CaCr2O6 (C2/m) was studied in DFT (r2SCAN), where its lattice parameter a equals 10.47 angstrom, its lattice parameter b equals 3.725 angstrom and its lattice constant c equals 6.766 angstrom.